Computed values

Se1 Sn1 Te1(100) surface [No. 12], 17.5 Å film; optB86b-vdW; density of states within about 0.2 eV of the Fermi level 0.390 states/eV per atom
As1 Sb3 Sc6 Se2(010) surface [No. 12], 17.7 Å film; vdW-DF-cx; density of states within about 0.2 eV of the Fermi level 0.428 states/eV per atom
Au2 Sc2 Zn3 [No. 12]; DFT (r2SCAN); density of states within about 0.2 eV of the Fermi level 0.492 states/eV per atom
As3 Mo2(001) surface [No. 11], 8.6 Å film; hybrid DFT (HSE06); density of states within about 0.2 eV of the Fermi level 0.402 states/eV per atom
Ga1 Pt2 Si1(001) surface [No. 11], 6.2 Å film; MS1; density of states within about 0.2 eV of the Fermi level 0.374 states/eV per atom
Ir3 Sc2 Zn1 [No. 164]; r2SCAN+SOC; density of states within about 0.2 eV of the Fermi level 0.300 states/eV per atom
SrRuGa [P4/nmm], (101) surface, 7.5 Å film; HSEsol (remark: doubtful); density of states within about 0.2 eV of the Fermi level 0.275 states/eV per atom
Au3 Cu1, (0001) film, about 12 Å thick ({0001} on the underlying hexagonal axes), with Pd for the outermost Au; vdW-DF-cx; density of states within about 0.2 eV of the Fermi level 0.430 states/eV per atom
As3 Co1 Mn3 Ru2(010) surface [No. 38], 16.5 Å film; DFT-PBEsol; density of states within about 0.2 eV of the Fermi level 0.698 states/eV per atom; spin polarisation near the Fermi level -25.79 %; largest spin moment on one atom 3.592 μB
Heusler TaNi2Al(110) surface, 12.6 Å film; DFT (r2SCAN); density of states within about 0.2 eV of the Fermi level 0.602 states/eV per atom
Pd4Au3Sn [I4/mmm], (100) surface, 10.4 Å film; hybrid DFT (HSE06); density of states within about 0.2 eV of the Fermi level 0.235 states/eV per atom
Ti6Bi2P [P-62m], (10-10) surface, 12.5 Å film; HSEsol+SOC; density of states within about 0.2 eV of the Fermi level 0.457 states/eV per atom
Cu8 P1(100) surface [No. 139], 3.8 Å film; r2SCAN+D3(BJ); density of states within about 0.2 eV of the Fermi level 0.420 states/eV per atom
Pd1 Rh2 Zn3(101) surface [No. 123], 11.3 Å film; DFT (r2SCAN); density of states within about 0.2 eV of the Fermi level 0.472 states/eV per atom
Au2 Bi1 In1 Sn1(010) surface [No. 12], 8.9 Å film; SOGGA (remark: doubtful); density of states within about 0.2 eV of the Fermi level 0.306 states/eV per atom
Se4 Si1 Y5 [No. 87]; MS1; density of states within about 0.2 eV of the Fermi level 0.398 states/eV per atom